r²SCAN gives CaLa<sub>3</sub>GaSi<sub>3</sub> (Pmm2) a formation energy per atom of -0.7 eV/atom. r²SCAN gives Sc2MgS (R3m) a formation energy per atom of -1.0 eV/atom. r2SCAN+rVV10 predicts that KNa<sub>2</sub>BiI<sub>6</sub> (C2) has a formation energy per atom of -1.1 eV/atom. r²SCAN gives HfRhCuGa (F-43m) a formation energy per atom of -0.6 eV/atom. r²SCAN gives LaAg<sub>2</sub>GeSi (I4mm) a formation energy per atom of -0.5 eV/atom. r2SCAN+rVV10 predicts that Tl<sub>2</sub>Sc<sub>2</sub>SnS<sub>6</sub> (C2/m) has a formation energy per atom of -1.3 eV/atom. r2SCAN+rVV10 gives Rb<sub>5</sub>AuOBr<sub>2</sub> (Cmcm) a formation energy per atom of -1.3 eV/atom. r²SCAN predicts that LaAgGa<sub>2</sub>Al (I-4m2) has a formation energy per atom of -0.6 eV/atom. r²SCAN predicts that Au<sub>2</sub>InSb (Pm) has a formation energy per atom of -0.1 eV/atom. r²SCAN predicts that MgMnAl<sub>9</sub> (P6<sub>3</sub>/mmc) has a formation energy per atom of 0.1 eV/atom. r²SCAN predicts that YPdPtIn (P-6m2) has a formation energy per atom of -1.0 eV/atom. r²SCAN predicts that Zr<sub>6</sub>CoSe<sub>2</sub> (P-62m) has a formation energy per atom of -0.8 eV/atom. r2SCAN+rVV10 gives Au3Sn2Sb2 (C2/m) a formation energy per atom of -0.1 eV/atom. r2SCAN+rVV10 gives Cs<sub>5</sub>NaBr<sub>6</sub> (C2/m) a formation energy per atom of -1.9 eV/atom. r2SCAN+rVV10 predicts that AgSbSe<sub>2</sub> (Cm) has a formation energy per atom of -0.2 eV/atom. When AgSbSe2 (Fm-3m) is measured, the formation enthalpy is -91 kJ/mol (298 K, EMF). r²SCAN predicts that Y<sub>3</sub>Sc<sub>3</sub>RhSi<sub>2</sub> (Amm2) has a formation energy per atom of -0.7 eV/atom.